Computed values

r²SCAN gives monoclinic Pd2Ti2Zn3 (space group #12) a zz component of the Ti electric-field-gradient tensor in its principal axis system of 3.98 ×10²¹ V/m², a (Vxx − Vyy)/Vzz at the Ti site of 0.06, a magnitude of e²qQ/h at the Ti site of 23.7 MHz, a highest-frequency Ti NQR line of 5.09 MHz, a zz component of the Pd electric-field-gradient tensor in its principal axis system of -6.01 ×10²¹ V/m² and a (Vxx − Vyy)/Vzz at the Pd site of 0.62.